Simulation summary

formula  space group  case  theory  result  observed
Ag2CO3  P21/m  (001) surface, 15.0 Å film  HSE06@PBE  calculated band gap E_g 2.1 eV  bulk Ag2CO3 (monoclinic, P21/m): band gap 2.5 eV
Ba2PbHfO6  Fm-3m  -  optB88-vdW  cell volume per atom 16 Å^3/atom  -
Sc2SeTe2  P-6m2  (11-20) face, 4.4 Å thick film  GGA-PBE  calculated band gap E_g 0.4 eV  -
Hg3S2Se  I-4m2  (100) surface, 6.3 Å film  GGA-PBEsol  surface energy σ 0.3 J m⁻²  -